With DFT (r2SCAN), we obtain for RuNiGe2 (Pmc21) (remark: doubtful) a density of states within about 0.2 eV of the Fermi energy of 0.172 states/eV per atom. With PBEsol+D3, we obtain for the (010) surface plane of orthorhombic barium chloride (9.4 Å thick film) an electron affinity of 1.9 eV. With DFT (PBEsol), we obtain for the (010) surface plane of TiNbMo2 (Imm2) (8.9 Å thick film) a density of states within about 0.2 eV of the Fermi energy of 1.113 states/eV per atom. With DFT (PBEsol), we obtain for the neutral tin vacancy (V_Sn) (site 1 of 2) in SnSiO4 (P2) (36 atoms/cell) a net spin magnetisation per cell of 1.996 Bohr magnetons and a largest atomic spin magnetic moment of 0.260 Bohr magnetons. Calculations on B6N3As2P (P31m) with MACE-MPA-0 (machine-learned potential) yield an average volume per atom of 10 Å^3/atom. With DFT (PBE), we obtain for the (100) surface plane of orthorhombic magnesium silicon nitride (Pna21) (13.3 Å thick film) a valence band maximum below the vacuum level of 4.8 eV. Calculations on GaAl (Pm) with DFT (PBEsol) yield a unit-cell edge length a of 4.960 Å, a lattice constant b of 2.920 Å and a c-axis lattice parameter of 9.412 Å. With DFT (PBEsol), we obtain for the (001) surface plane of titanium dioxide(B) (6.3 Å thick film) a mean nearest-neighbor separation of 1.855 Å, a geometric slab thickness excluding atomic radii of 4.606 Å and a shortest interatomic distance of 1.792 Å. Calculations on the (11-20) surface of Ga4AlP5 (R3m) (3.8 Å film) with DFT-LDA yield a mean nearest-neighbor separation of 2.267 Å, a geometric slab thickness excluding atomic radii of 2.356 Å and a shortest interatomic distance of 2.263 Å. With HSE06@PBE, we obtain for MoTeSe (C2/m) a calculated VBM–CBM gap of 1.2 eV. Calculations on the (0001) surface plane of Na3As-type rubidium arsenide (P63/mmc) (21.8 Å thick film) with WC (remark: doubtful) yield a density of states within about 0.2 eV of the Fermi energy of 0.097 states/eV per atom. With PBE+D3(BJ), we obtain for a neutral N vacancy (site 4 of 4) in Ge3N4 (P31c) (28-atom cell, Ge-rich) (remark: doubtful: it includes the strain energy of another functional's geometry) an E_f of 2.6 eV. Calculations on InGa2Se2S (Cm) with PBE0@PBE yield a calculated VBM–CBM gap of 2.1 eV. In experiments on MgHg2 (I4/mmm), the band gap is 0 eV (tI6 (MoSi2), a metal, no gap). Calculations on MgHg2 (I4/mmm) with DFT-LDA yield a calculated VBM–CBM gap of 0.0 eV. Calculations on the (100) surface plane of PbFCl-type lanthanum oxychloride (10.2 Å thick film) with DFT (PBEsol) yield a surface energy σ of 0.8 J/m². With PET-OMat-S (machine-learned potential), we obtain for NaLiHfWO6 (R3) a K0 of 110 GPa. Calculations on the (10-10) surface plane of InAlS3 (P63/mmc) (10.2 Å thick film) with DFT-LDA yield a surface energy σ of 0.5 J/m². With DFT (PBE), we obtain for a 2D sheet of MoTe2 (molybdenum ditelluride) (P21/m) (layer number N = 1) a density of states within about 0.2 eV of the Fermi energy of 0.258 states/eV per atom. Calculations on the (11-20) surface plane of InBP2 (R3m) (5.5 Å thick film) with MACE-MPA-0 (machine-learned potential) yield a surface energy σ of 0.1 J/m². With DFT-LDA, we obtain for Cu3AgCl4 (P-43m) (remark: doubtful: it includes the strain energy of another functional's geometry) a ΔE_mix vs. F-43m CuCl and F-43m AgCl of 9.238 meV/atom. Measurements on Fe (δ, Im-3m) find a mean surface energy of 1.91 J/m² (at melting point, in argon, zero creep). Calculations on the (0001) surface plane of hcp iron (21.1 Å thick film) with SevenNet-l3i5 (machine-learned potential) yield a surface energy σ of 2.0 J/m². With PBE0@PBE, we obtain for the (100) surface of CsCNS (Pnma) (11.9 Å film) a valence band maximum below the vacuum level of 6.7 eV. With DFT-LDA, we obtain for the (100) surface plane of Sc2S2Se (I-4m2) (5.7 Å thick film) an electron affinity of 5.6 eV. Calculations on NaAuSe (P63/mmc) with hybrid DFT (HSE06) yield a calculated VBM–CBM gap of 0.0 eV.